orthorhombic Ag₂BaSnSe₄(001) with a face-centered cubic aluminum(111) overlayer, lattice match 3 | r²SCAN+rVV10 with HSE06 band edges (remark: this method failed a lab check: a barrier's change between two metals on one substrate) | Schottky barrier height for electrons 0.720 eV | Schottky barrier height for holes 0.152 eV
stannite Cu$_2$CdGeTe$_4$(110) contacted by CsCl-type SmRh(110) | r²SCAN+rVV10 with HSE06 band edges (remark: this method failed a lab check: a barrier's change between two metals on one substrate; 4f levels left out) | Schottky barrier height for electrons 0.133 eV | Schottky barrier height for holes 0.392 eV
orthorhombic SrBi$_2$Ta$_2$O$_9$(100) contacted by orthorhombic YGe(001) | r²SCAN+rVV10 with HSE06 band edges (remark: this method failed a lab check: a barrier's change between two metals on one substrate) | Schottky barrier height for electrons 0.633 eV | Schottky barrier height for holes 3.10 eV
tetragonal YPO$_4$(110) contacted by fcc Pt(111) | r²SCAN+rVV10 with HSE06 band edges (remark: this method failed a lab check: a barrier's change between two metals on one substrate) | Schottky barrier height for electrons 3.92 eV | Schottky barrier height for holes 3.95 eV
monolayer α-In2Se3 (tetrahedral In down) on ZrSiSe | r²SCAN+rVV10 with HSE06 band edges (remark: this method failed a lab check: a barrier's change between two contacts, against spectra) | Schottky barrier height for electrons 0.876 eV | Schottky barrier height for holes 0.662 eV
antifluorite Li$_2$O(111) contacted by C40 NbGe$_2$(0001) | r²SCAN+rVV10 with HSE06 band edges (remark: this method failed a lab check: a barrier's change between two metals on one substrate) | Schottky barrier height for electrons 3.67 eV | Schottky barrier height for holes 3.00 eV
cubic CdTe(110) contacted by orthorhombic TiSi(001) | r²SCAN+rVV10 with HSE06 band edges (remark: this method failed a lab check: a barrier's change between two metals on one substrate) | Schottky barrier height for electrons 0.478 eV | Schottky barrier height for holes 0.813 eV
cubic Si(100) contacted by L12 NbRh$_3$(100) | r²SCAN+rVV10 with HSE06 band edges (remark: this method failed a lab check: a barrier's change between two metals on one substrate) | Schottky barrier height for electrons 0.667 eV | Schottky barrier height for holes 0.449 eV